magnesium mercury sulfide (MgHg₂S₃) in Imm2, no. 44 was studied in r2SCAN+rVV10 shifted to the HSE06 gap, where its static index of refraction (electronic only) equals 2.49, its ε∞ equals 6.19, its refractive index at a wavelength of 589 nm equals 2.72, its Δn (long-wavelength limit) equals 0.032, its double refraction for 589 nm light equals 0.038 and its direct absorption onset at α = 1 μm⁻¹ equals 1.60 eV.